* Ag2MnGeS4 (I-4), neutral Cu interstitial, 32-atom cell: OFR2 theoretical largest spacing between adjacent energy levels near the Fermi level 0.531 eV, theoretical occupied-unoccupied gap 0.000 eV